r2SCAN+rVV10 predicts that a free-standing (100) film of 6 cation layers cut from body-centred tetragonal (P42/mnm) ZnO (orientation referred to a 5.5 Å × 5.5 Å × 3.3 Å cell, 2×1 periodic cell, after adsorption of 2 H$_2$O per 36 Å² on each face) (remark: not checked against measurements; sensitive to the arrangement of H; the k-mesh can miss a band edge) has an ionization energy averaged over both surfaces of 5.71 eV, an E$_{ea}$ averaged over the two sides of 4.24 eV and a calculated E$_{gap}$ (counting any surface states) of 1.48 eV.

HSE06 on r2SCAN+rVV10 geometries predicts that an unsupported (100) nanosheet comprising 6 cationic layers of antipolar Pbca-Hf$_{0.5}$Zr$_{0.5}$O$_2$ (hkl for a 10.0 × 5.2 × 5.1 Å cell, Hf/Zr planes alternating, +1 O (peroxide) per face per 27 Å²) (remark: this method missed its lab check; the k-mesh can miss a band edge) has an IP (bulk VBM, average of both sides) of 8.60 eV.

one-shot HSE06 on r2SCAN+rVV10 orbitals and geometries predicts that a free-standing (001) film of 6 cation layers cut from monoclinic (P21/c) Hf0.5Zr0.5O2 (Hf and Zr in alternate planes, 2×1 cell, bare, doped with 1 Ti for Hf per 53 Å² cell, dopants in the middle layers) (remark: not checked against measurements; the k-mesh can miss a band edge) has an IE on the side of the slab with the higher vacuum level before doping of 8.65 eV, an IP (face with the lower vacuum level prior to doping) of 8.10 eV, a χ, face with the higher vacuum level pre-doping of 3.72 eV, a χ at the face whose vacuum level was lower before doping of 3.17 eV and a calculated E$_{gap}$ (counting any surface states) of 4.93 eV.

one-shot HSE06 on r2SCAN+rVV10 orbitals and geometries predicts that an unsupported 6-cation-layer (111) slab cleaved from ferroelectric o-Hf$_{0.5}$Zr$_{0.5}$O$_2$ (Pca21) (polar axis c, Hf and Zr in alternate planes, with 1 × (OH⁻ added on the positive face and H⁺ added on the negative face), doped with 1 Ge for Hf per 45 Å² cell, dopants in the outermost cation layer at the polarization's negative face) (remark: not checked against measurements; includes a lasting rearrangement of the host; sensitive to the arrangement of H; the k-mesh can miss a band edge) has an ionization energy at the positive polar face of 7.35 eV, an IP on the negative side of the polarization of 6.75 eV, a P+ surface electron affinity of 2.50 eV, a χ (P⁻ surface) of 1.91 eV and a calculated E$_{gap}$ (counting any surface states) of 4.84 eV.

r2SCAN+rVV10 gives c-CeO$_2$(100) (fluorite, Fm-3m, free-standing slab, 6 cation layers) (1 O adsorbed as peroxide per 29 Å² cell on each surface) (remark: not checked against measurements; the k-mesh can miss a band edge) an ionization energy averaged over both surfaces of 6.89 eV, an E$_{ea}$ averaged over the two sides of 5.64 eV and a calculated E$_{gap}$ (counting any surface states) of 1.25 eV.

r2SCAN+rVV10 predicts that a free-standing (001) film of 6 cation layers cut from monoclinic (P21/c) Hf0.5Zr0.5O2 (Hf and Zr in alternate planes, 2×1 cell, bare, doped with 2 Nd for Hf and 1 O vacancy per 53 Å² cell, dopants in the middle layers) (remark: not checked against measurements; the k-mesh can miss a band edge; 4f levels left out) has an IE on the side of the slab with the higher vacuum level before doping of 7.56 eV, an IP (face with the lower vacuum level prior to doping) of 7.35 eV, a χ, face with the higher vacuum level pre-doping of 3.96 eV, a χ at the face whose vacuum level was lower before doping of 3.75 eV and a calculated E$_{gap}$ (counting any surface states) of 3.60 eV.

one-shot HSE06 on r2SCAN+rVV10 orbitals and geometries predicts that an isolated ZnO(0001) slab of 7 cation planes built from the P6_3mc wurtzite phase (2×2 cell, with 2 × (OH⁻ added on the positive face and H⁺ added on the negative face), doped with 1 In for Zn and 1 N for O per 36 Å² cell, dopants in the outermost cation layer at the polarization's negative face) (remark: not checked against measurements; sensitive to the arrangement of H; the k-mesh can miss a band edge) has an ionization energy at the positive polar face of 5.25 eV, an IP on the negative side of the polarization of 6.06 eV, a P+ surface electron affinity of 2.71 eV, a χ (P⁻ surface) of 3.52 eV and a calculated E$_{gap}$ (counting any surface states) of 2.54 eV.

one-shot HSE06 on r2SCAN+rVV10 orbitals and geometries predicts that a substrate-free GeO$_2$ film (tetragonal rutile, P42/mnm) with (110) orientation and 6 layers of cations (2×1 cell, bare, 2 Sc on Ge sites and 1 O vacancy per 36 Å² cell, dopants in the outermost cation layer) (remark: not checked against measurements; the k-mesh can miss a band edge) has an IE (dopant-side face) of 8.11 eV, a VBM depth below the far-side vacuum level of 9.07 eV, a χ (dopant-side surface) of 4.74 eV, an EA (far face) of 5.70 eV and a calculated E$_{gap}$ (counting any surface states) of 3.37 eV.